formula, space group, system, measured, theory, remark, net magnetic moment [μB per atom]
TaRhCoZn, F-43m, +1.2% biaxial strain in the (110) plane, -, TM, -, 0.3
Ba2PbRuS6, P4/mmm, at 3 GPa, -, mBEEF, -, 0.3
VSe, P63/mmc, +2.4% biaxial strain in the (10-10) plane, -, hybrid DFT (HSE06), not the ground state, 1.5
Co8IrNi, P3m1, -, -, mTASK, -, 1.6
FeGaNi2, P4/mmm, at 2.5 GPa, FeGaNi2 (orthorhombic martensite) at ambient pressure: saturation moment per atom 0.792 μB (5 K), hybrid DFT (HSE06), -, 1.0
MnPd2, Fmmm, -, -, AM05, -, 0.0
As2FeY6, P-62m, -, -, DFT (LDA), -, 0.0
Ca2MnO3, Immm, +3.6% uniaxial deformation along [010], -, DFT (r2SCAN), -, 0.0